DFT results

Li2Ta2SeTe3 [P3m1] by r²SCAN → elastic Debye temperature θ_D 262.0 K
O₂Se [#135] by rSCAN → calculated E_g^dir 4.387 eV
elpasolite Br₆Cs₂NaY, +1.6% (001) biaxial strain, out-of-plane dimension fixed by BLYP (remark: doubtful) → CBM effective mass 1.78 m_e
CI₂Sc₂ [#164], (0001) in-plane biaxial strain of -1% by M06-SX → calculated bandgap energy 0.8 eV
LiInGeSe4 [I-4] by MS2 → CBM effective mass 0.23 m_e
SrPbBi4O8 [Cm] by MACE-MPA-0+D3(BJ) (machine-learned potential) (remark: without LO-TO splitting) → highest optical phonon frequency at Γ 620 1/cm
rhodium platinum silicide Rh₄PtSi₂ [#166] by AM05 (remark: doubtful: it includes the strain energy of another functional's geometry) → formation enthalpy -0.5 eV/atom
C₂H₄N₂O₂ [#14], at a pressure of 1.5 GPa by HSE06+D3 → calculated E_g^dir 4.861 eV, hole eff. mass (directional harmonic avg.) 2.375 m_e